Computed values

Compound, Symmetry, Method, Remark, Result
HfCrB2, Amm2, r2SCAN meta-GGA, "metallic, and in good metals electrons carry most of the heat", bulk-to-shear modulus ratio 1.31; speed of sound (longitudinal) 6.94 km/s; shear sound velocity 4.27 km/s; mean sound velocity v_m 4.71 km/s; Θ_D 641 K; theoretical minimum κ_L 1.8 W/m·K
RbLiTeO4, I-4, HSE06 hybrid DFT, -, calculated band gap 4.96 eV